Calculated properties

Compound & System & Functional & Remark & Nuclear quadrupole coupling constant C_Q of ¹⁷O [MHz] \\
\hline
amorphous InGaZnO$_{4}$ with a low mass density of 4.75 g cm⁻³ & O atom (bonded to 2 In and 1 Ga; to 2 In, 1 Ga and 1 Zn without the defect; 2.91 Å from the defect) at interstitial H (charge -1; as H on metal; nearest metals Ga at 1.6 Å, In at 2.9 Å, Zn at 2.9 Å, In at 3.1 Å and Zn at 3.1 Å) & LAK on r2SCAN geometries & such values missed their lab check; a learned potential made the glass; the structure isn't a minimum in HSE06; usually not the lowest form at this charge; includes a lasting rearrangement of the glass & 4.19 \\